Crystal; Case; Theory; Remark; W 4f7/2 initial-state shift vs. W bound to 6 Cl in WCl6(g) [eV]
bare monoclinic ZrO2(-111); "W atom (in Cl5W; bonded to 5 Cl, and to O of the surface) of reacted WCl6 (split into Cl5W (on O and Zr) and Cl (on Zr)), coverage 0.75 per nm²"; r²SCAN ΔSCF on r²SCAN+rVV10 geometries; "not checked against measurements; other products may be lower; less sure for a transition metal in a compound"; -0.36